compound & method & shortest C–Cu bond length between adsorbate and surface [Å] & C–H bond length in the adsorbate [Å] & max. C-C bond length (adsorbate) [Å] \\
\hline
CH$_{3}$CCH on Cu(111) & rev-vdW-DF2 & 2.04 & 1.10 & 1.51 \\